Computed values

According to PBEsol ΔSCF on HSE06 geometries, an added F atom (bonded to 1 Si at 1.60 Å; 0.1 Å into the amorphous SiO2 from the interface) at a Si dangling bond (backed by three Si) with added F (charge 0; 0.6 Å into the Si from the interface) in a stack of nitrogen-containing SiO2 on the (001) surface of silicon (remark: atoms' shifts narrowly missed their lab check; one small model of the interface) has a core-level F 1s binding energy (from the valence band maximum of Si, calibrated to one measured line) of 685.37 eV.
According to DFT (PBEsol), SrTiO3 in the perovskite structure with 1 La and 1 Al substituting for Sr and Ti, respectively, per 4 f.u. (most stable candidate in the search, -2% biaxially strained (001) layer with P2 symmetry) (remark: not checked against measurements; for one orientation of the dopants) has a strain energy relative to the stress-free cell of 31.7 meV per formula unit and a mean in-plane stress (positive if tensile) of -5.6 GPa.
At the DD-RSH-CAM level, a lead dopant on a hafnium site in m-HfO2 (remark: this charge state isn't settled) shows a distance from the Pb atom to its nearest neighbour, O (charge +2) of 2.07 Å, a displacement of the Pb atom from the lattice site (charge +2) of 0.21 Å, a distance from the Pb atom to its nearest neighbour, O (charge 0) of 2.08 Å, a displacement of the Pb atom from the lattice site (charge 0) of 0.04 Å, a distance from the Pb atom to its nearest neighbour, O (charge -2) of 2.22 Å and a displacement of the Pb atom from the lattice site (charge -2) of 0.12 Å.
According to r2SCAN+rVV10, InCl3/(2×2)-O/Ru(0001) with a quarter monolayer of hcp-site O (coverage 0.99 per nm², reacted: split into In (on Ru) and 3 × Cl (on Ru), 3 In-Cl bonds opened) (remark: not checked against measurements; counts from the monomer, though the vapour can be largely dimers; other products may be lower) has a reactive adsorption energy from the gas (negative if exothermic) of -3.35 eV.
At the HSE06-D3(BJ)//r2SCAN+rVV10 level, the reaction AsH3(g) → AsH2* + H* (dissociative adsorption) at the two atoms of one dimer (bare Si and bare Si) on bare Si(001)-(2×1) surface, biaxial strain +1.5% (2.44 nm² supercell) (remark: not checked against measurements) shows an adsorption energy before reaction (negative if bound) of -1.18 eV and a reaction energy (from the separated reactants to the product) of -2.62 eV.
At the r2SCAN+rVV10 level, a full inhibitor layer of phenylphosphonic acid (bound by PhPO3H2 → PC6H6O3* + ½ H2) on bare Cu(111) (1.48 nm² cell, 4.7 molecules per nm²) (remark: some protons have moved) shows a work function of 3.13 eV.
At the ωB97M(2)//PBE0-D3(BJ) level, the gas-phase reaction [Bi(OH)3]2 → 2 Bi(OH)3 (remark: not checked against measurements) shows a dissociation enthalpy at 298 K of 88.7 kJ/mol.
According to harmonic transition-state theory on rev-vdW-DF2, cyclo[C(CH2CH3)CH2CH2CH2CH2CH]* → cyclo[C(CH2CH3)CH2CH2CH2CHCH]* + H* on Mo(321) (remark: this method missed its lab check on barriers) has a log10 of the forward rate constant in s⁻¹ (200 °C) of 11.8, a log10 of the forward rate constant in s⁻¹ (300 °C) of 12.0, a log10 of the forward rate constant in s⁻¹ (400 °C) of 12.2, a log10 of the backward rate constant in s⁻¹ (300 °C, per site at unit coverages) of 3.3 and a log10 of the reaction probability per collision from the gas (300 °C) of 0.0.